ordered In0.25Al0.75P0.25As0.75 (space group Pmm2, #25), Al-site Mg (site 3 of 3), site fraction 1/12; PET-OMAD-S (machine-learned potential); substitution energy: 0.49 eV
AlF3 (space group Pm-3m, #221), Al-site Ga, site fraction 1/16; r2SCAN; substitution energy: 4.08 eV
BaAg2Zn2 (space group I4/mmm, #139), Zn-site Ga, site fraction 1/10; r2SCAN; substitution energy: -0.27 eV
Sr2CuO2ClBr (space group I4mm), La substituting for Sr (site 1 of 2), 1 in 10; HSE06; substitution energy: -1.97 eV
ordered MoVS1.5Se2.5 (space group P3m1, #156), vanadium-site Bi (next to 6 Se), site fraction 1/6; LDA (remark: doubtful: it includes the strain energy of another functional's geometry); substitution energy: 4.09 eV
stannite Cu2HgSiTe4, Si-site Sb, site fraction 1/5; MS0 (remark: doubtful: it includes the strain energy of another functional's geometry); substitution energy: 0.50 eV
La3SnO3 (space group P-1, #2), O-site S (site 3 of 3), site fraction 1/12; PBEsol; substitution energy: 2.49 eV
GaAl3Sb4 (space group Cc), Cd substituting for Al (site 1 of 3), 1 in 12; HSE06; substitution energy: 1.06 eV